Calculated properties

[DFT-HSE06] rhombohedral AlAg2NaF6 in #148, H_i^{0} center, 30-atom supercell, referenced to the pure elements (remark: doubtful: it includes the strain energy of another functional's geometry): defect formation energy = 2.08 eV
[DFT-r2SCAN] cubic SnCu6O8 in #225, Va_Cu^{0} center, 30-atom supercell, referenced to the pure elements: defect formation energy = 1.61 eV
[PET-OMAD-S (machine-learned potential)] rhombohedral ordered In0.375Ga0.625As in #160, Va_As^{0} center (site 3 of 8), 48-atom supercell, referenced to the pure elements: defect formation energy = 2.81 eV
[DFT-PBEsol] monoclinic Sc4AsTe4 in #12, Va_Te^{0} center (5-fold site), 27-atom supercell, referenced to the pure elements: defect formation energy = 3.42 eV
[DFT-r2SCAN] monoclinic Pd4MgSb in #12, Va_Mg^{0} center, 36-atom supercell, referenced to the pure elements (remark: doubtful: it includes the strain energy of another functional's geometry): defect formation energy = 1.88 eV
[DFT-HSE06] V3W in Fm-3m, neutral H interstitial, 32-atom cell, W-rich (remark: doubtful: it includes the strain energy of another functional's geometry): defect formation energy = -0.51 eV
[r2SCAN+SOC] Ba4Au3Al in Pmm2, neutral Ba vacancy (site 3 of 4), 32-atom cell, from the pure elements (remark: doubtful: it includes the strain energy of another functional's geometry): defect formation energy = 1.67 eV
[DFT-r2SCAN] tetragonal InRh4TiMg2 in #123, Va_In^{0} center, 32-atom supercell, referenced to the pure elements: defect formation energy = 3.93 eV
[SevenNet-0 (machine-learned potential)] tetragonal AlZnCo2Ir2Ti2 in #115, Ir_Ti^{0} center (site 2 of 2), 32-atom supercell, referenced to the pure elements: defect formation energy = 2.30 eV
[DFT-PBEsol] monoclinic Zn4Hg2SeTe5 in #8, Va_Zn^{0} center (site 3 of 4), 36-atom supercell, referenced to the pure elements: defect formation energy = 2.04 eV
[r2SCAN+rVV10] trigonal Mn2ZrLiSe6 in #164, Va_Se^{0} center (next to 3 Zr), 30-atom supercell, referenced to the pure elements: defect formation energy = 3.30 eV
[optB88-vdW] rhombohedral Co3IrSc2 in #166, Va_Sc^{0} center, 24-atom supercell, referenced to the pure elements (remark: doubtful: it includes the strain energy of another functional's geometry): defect formation energy = 3.01 eV
[PET-OMat-S (machine-learned potential)] hexagonal Sn3Zr5N in #193, Zr_i^{0} center, 36-atom supercell, referenced to the pure elements: defect formation energy = 4.58 eV
[rev-vdW-DF2] tetragonal Sn3ZnPt4Ca2 in #115, Va_Sn^{0} center (5-fold site), 30-atom supercell, referenced to the pure elements (remark: doubtful: it includes the strain energy of another functional's geometry): defect formation energy = 1.02 eV
[SCAN] MoCr4Ir in F-43m, neutral Mo-on-Ir antisite, 24-atom cell, from the pure elements (remark: doubtful: it includes the strain energy of another functional's geometry): defect formation energy = 1.01 eV
[DFT-PBEsol] triclinic AuRbS2O8 in #2, Cu_i^{0} center, 36-atom supercell, referenced to the pure elements: defect formation energy = 0.83 eV